1. LaVGe₃ [P6₃/mmc, #194], K-on-La substitution (K_La), 1/6 substitution: LAK (remark: doubtful: it includes the strain energy of another functional's geometry) substitution energy 2.4 eV
2. NbWSSe3 [P3m1], P substituting for S, 1 in 4: PET-OMAD-S (machine-learned potential) (remark: doubtful: it includes the strain energy of another functional's geometry) substitution energy 1.3 eV